Within PET-OMAD-S+D3(BJ) (machine-learned potential), KRbNa2S2 (space group P4mm) is found to have an isotropic shear modulus μ (Hill approximation) of 14.78 GPa, an E_Hill of 37.75 GPa, a C11 of 50.95 GPa, a C12 of 9.93 GPa, a C13 of 21.99 GPa and a C33 of 44.63 GPa. Within hybrid DFT (HSE06), monoclinic ZnHg2CdS4 (space group Cm, no. 8) (-1.5% [100] uniaxial strain) is found to have a lowest zone-center optical phonon frequency (negative if imaginary) of 25.87 cm-1.